{"compound": "antifluorite sodium monoxide", "system": "(111) surface plane, t_film = 16.0 Å", "method": "HSE06@PBE", "electron affinity [eV]": 1.3}
{"compound": "bcc elemental bismuth", "method": "PET-OMat-S (machine-learned potential)", "elastic constant C11 [GPa]": 29.42, "elastic constant C12 [GPa]": 51.63, "elastic constant C44 [GPa]": 15.74}